DFT results

With HSE06 hybrid DFT, we obtain for Zn2Zr4ON [Amm2] a D(E) averaged from about 0.4 eV below to about 0.4 eV above EF of 0.390 states/eV per atom and an alloy formation enthalpy from the Cmcm parent compounds Zr2ZnO and Zr2ZnN of -0.620 meV/atom.

Calculations on an I dopant on a Te site (ITe) in Sc4As3Te [Cmmm] (site fraction 1/4) with HSE06 hybrid DFT yield a D(E) averaged from about 0.4 eV below to about 0.4 eV above EF of 0.265 states/eV per atom.